Task: estimate the r2SCAN+rVV10 result for orthorhombic antipolar ZrO₂ (space group No. 61, Pbca) containing aluminum on 12.5% and molybdenum on 6.25% of its cation sites (no applied stress, one SQS realization with cell contents Zr₂₆Al₄Mo₂O₆₄) (remark: not checked against measurements; the monoclinic phase is strongly distorted).
Answer: energy relative to the monoclinic phase 81.0 meV per formula unit